First-principles data

When the IrMoTaTi(110) surface [F-43m] (film 6.6 angstroms in thickness) is calculated with BEEF-vdW (remark: doubtful: it includes the strain energy of another functional's geometry), the surface energy is 2.8 J/m2.

We ran r2SCAN on the Al3Pt(100) surface [Pnma] (film 10.2 angstroms in thickness) and found that its surface energy is 1.6 J/m2.

When the AgC2Rb(110) surface [P4/mmm] (film 15.8 angstroms in thickness) is calculated with r²SCAN+rVV10, the surface energy is 0.2 J/m2.

When the (101) surface of CrIr [P4/mmm] (10.7 Å film) is calculated with PBEsol (remark: doubtful), the surface energy is 2.8 J/m2.

When the NbPdSi(010) surface [Pnma] (film 9.4 angstroms in thickness) is calculated with PET-OMAD-S (machine-learned potential), the surface energy is 2.5 J/m2.

We ran PET-OMat-S (machine-learned potential) on the AuCo2Sc4(0001) surface [R-3m] (film 7.1 angstroms in thickness) and found that its surface energy is 1.0 J/m2.

When the (100) surface of CaScAuTe3 [P21/m] (7.8 Å film) is calculated with PBEsol, the surface energy is 0.7 J/m2.

We ran HSE06 on the ordered PbSe0.5Te0.5(100) surface [I4_1/amd] (film 6.3 angstroms in thickness) and found that its surface energy is 0.1 J/m2.

When the C3Nb2Ta2Ti2(001) surface [C2/m] (film 7.2 angstroms in thickness) is calculated with PET-MAD-S 1.6 (machine-learned potential), the surface energy is 2.5 J/m2.

We ran HSE06 on the BeHgS2(100) surface [Pna2_1] (film 6.4 angstroms in thickness) and found that its surface energy is 0.3 J/m2.

We ran r2SCAN on the (10-10) surface of Cd6S2Se3Te [P31m] (6.4 Å film) and found that its surface energy is 0.4 J/m2.

When the Al4GaIr(010) surface [I4_1/amd] (film 8.4 angstroms in thickness) is calculated with r2SCAN, the surface energy is 1.4 J/m2.

We ran vdW-DF-C09 on the Co3Ir2Rh(11-20) surface [P3m1] (film 5.3 angstroms in thickness) (remark: doubtful: it includes the strain energy of another functional's geometry) and found that its surface energy is 3.3 J/m2.

When the CaIrSn(100) surface [P4/nmm] (film 6.6 angstroms in thickness) is calculated with WC (remark: doubtful: it includes the strain energy of another functional's geometry), the surface energy is 1.0 J/m2.

When the Li3Ni2O6Sb(010) surface [C2/m] (film 4.5 angstroms in thickness) is calculated with HSE06, the surface energy is 1.4 J/m2.

When the MgNiSi(010) surface [Pnma] (film 4.0 angstroms in thickness) is calculated with r²SCAN+rVV10, the surface energy is 1.6 J/m2.

We ran MS0 on the CHf3Sb(100) surface [Cmcm] (film 7.0 angstroms in thickness) (remark: doubtful: it includes the strain energy of another functional's geometry) and found that its surface energy is 2.2 J/m2.

We ran r²SCAN+SOC on the Nb3Pd(010) surface [Cmmm] (film 4.4 angstroms in thickness) and found that its surface energy is 2.2 J/m2.

We ran GAM on the silicon(IV) sulfide(110) surface [Pna2_1] (film 13.9 angstroms in thickness) and found that its surface energy is 0.6 J/m2.

When the IrNa2O4(001) surface [C2/m] (film 5.2 angstroms in thickness) is calculated with vdW-DF-cx (remark: doubtful: it includes the strain energy of another functional's geometry), the surface energy is 0.6 J/m2.

We ran PET-OMat-S (machine-learned potential) on the AgIn3Ir2Y3(10-10) surface [P-62m] (film 19.7 angstroms in thickness) and found that its surface energy is 1.1 J/m2.

When the Al2CFe2La2(010) surface [C2/m] (film 8.4 angstroms in thickness) is calculated with LDA (remark: doubtful: it includes the strain energy of another functional's geometry), the surface energy is 1.8 J/m2.

We ran WC on the Al3Au2Hf2IrZr(010) surface [Amm2] (film 5.8 angstroms in thickness) (remark: doubtful: it includes the strain energy of another functional's geometry) and found that its surface energy is 2.2 J/m2.

When the F3Pb(001) surface [Fm-3m] (film 13.5 angstroms in thickness) is calculated with r²SCAN+rVV10+SOC, the surface energy is 0.2 J/m2.

When the C3Ti2W2(001) surface [C2/m] (film 5.1 angstroms in thickness) is calculated with HSE06 (remark: doubtful: it includes the strain energy of another functional's geometry), the surface energy is 2.9 J/m2.

We ran LDA on the (10-10) surface of Mg3ZnAl3Ge2 [P-62m] (11.7 Å film) (remark: doubtful: it includes the strain energy of another functional's geometry) and found that its surface energy is 1.0 J/m2.

We ran r²SCAN+rVV10 on the AlTaTi(10-10) surface [P6_3/mmc] (film 11.8 angstroms in thickness) and found that its surface energy is 2.8 J/m2.

When the (010) surface of K5AuCl4 [C2/m] (4.4 Å film) is calculated with PET-OMat-S (machine-learned potential), the surface energy is 0.2 J/m2.

We ran PBEsol on the zinc metasilicate(11-20) surface [R3m] (film 9.4 angstroms in thickness) and found that its surface energy is 0.0 J/m2.

When the CoPt2(110) surface [I4/mmm] (film 7.6 angstroms in thickness) is calculated with PET-OMat-S (machine-learned potential), the surface energy is 2.2 J/m2.

When the HfN5VZr3(110) surface [I4mm] (film 9.0 angstroms in thickness) is calculated with MACE-MPA-0 (machine-learned potential) (remark: not the ground state), the surface energy is 1.2 J/m2.

We ran BEEF-vdW on the Ge2Ni3SiTi3(10-10) surface [P-62m] (film 16.0 angstroms in thickness) (remark: doubtful: it includes the strain energy of another functional's geometry) and found that its surface energy is 2.2 J/m2.